Formula	Space group	System	Theory	Remark	Result
vanadium gallium telluride (V₄GaTe₈)	F-43m, cubic	-	DFT-HSE06	-	computed band gap 0.0 eV
tantalum tungsten selenide (TaWSe₄)	P-6m2, hexagonal	+1.5% (0001) biaxial strain, out-of-plane dimension fixed	DFT-r2SCAN	-	density of states within about 0.2 eV of the Fermi level 0.413 states/eV per atom
Pb₃F₅Cl	Cmc2₁, orthorhombic	P = 4.5 GPa	DFT-PBEsol	-	computed smallest direct gap 3.838 eV
hafnium niobium oxide (Hf₃Nb₂O₁₀)	I4/mmm, tetragonal	-1.2% (001) biaxial strain	DFT-r2SCAN	-	volume 10 Å³ per atom
GeSi₅	C2/m, monoclinic	-2% [010] uniaxial strain	DFT-PBEsol	-	volume 20 Å³ per atom
FeNiSSe	Pmm2, orthorhombic	+1% (001) biaxial strain	rev-vdW-DF2	-	density of states within about 0.4 eV of the Fermi level 0.736 states/eV per atom; largest spin moment on one atom 1.983 μB; energy relative to the unstrained cell 1.060 meV/atom; mean in-plane stress, positive in tension 1.102 GPa
yttrium scandium nitride (YScN₂)	P4/mmm, tetragonal	-	MACE-MPA-0 (machine-learned potential)	-	volume 13 Å³ per atom
manganese zinc gallium nitride (Mn₆ZnGaN₂)	Fm-3m, cubic	-	DFT (LDA)	-	lattice constant a 7.385 Å; density 8.128 g/cm³; mean distance to the nearest neighbour 1.999 Å
Ga₂Al₃NAs₄	I-4m2, tetragonal	-	GFN1-xTB (tight binding)	without LO-TO splitting	highest zone-center phonon frequency 387 cm⁻¹
CdZrCSe	P3m1, trigonal	-	vdW-DF	doubtful	mean electron effective mass 2.70 electron masses
Na₂MnP₂O₈	P4bm, tetragonal	-	PBE+U	-	computed gap between filled and empty bands at the mesh's k-points, which can be wider than the band gap (0 if under 0.1 eV) 0.81 eV
Pb₂Si₃C₂Ge₃	R3m, rhombohedral	-	DFT-PBE	-	density of states within about 0.2 eV of the Fermi level 0.210 states/eV per atom